Calculated properties

Crystal & Case & Theory & Remark & d(Si–H), mean over bonds between added atoms and substrate [Å] \\
\hline
Si-terminated fluorite NiSi2(111) with an ordered adlayer of one H atom per primitive surface cell & (Ni) subsurface layer 0.78 Å below the top layer as cut, p(1×1) cell & r²SCAN & the layer's order was imposed & 1.49 \\
one hydrogen atom per cell adsorbed on Si-terminated fluorite CoSi$_2$(100) & lateral cell area of 113 Å² & r²SCAN & the bare face reconstructs in this cell & 1.68 \\